Simulation summary

We ran DFT-r2SCAN on mayenite electride (Ca6Al7O16) and found that its mean linear thermal expansion (100 K) is 1.6 ppm/K, its mean linear thermal expansion (200 K) is 4.0 ppm/K, its mean linear thermal expansion (300 K) is 5.4 ppm/K, its mean linear thermal expansion (400 K) is 6.2 ppm/K, its mean linear thermal expansion (500 K) is 6.7 ppm/K and its mean linear thermal expansion (700 K) is 7.2 ppm/K.